DFT results

## protonolysis reaction RhCl(PF₃)₂ + (CH₃)₃CNH₂ → Rh((CH₃)₃CNH)(PF₃)₂ + HCl in the gas phase
collision-limit rate theory on ωB97M-V//ωB97X-D3(BJ) results
remark: this method missed its lab check on rates; no saddle was found, and the real rate may be far lower; the pair may be trapped as a complex
base-10 logarithm of an upper bound on the probability of reaction per collision (100 °C, high-pressure limit): -12.3
base-10 logarithm of an upper bound on the probability of reaction per collision (200 °C, high-pressure limit): -10.1
base-10 logarithm of an upper bound on the probability of reaction per collision (300 °C, high-pressure limit): -8.7
base-10 logarithm of an upper bound on the probability of reaction per collision (400 °C, high-pressure limit): -7.7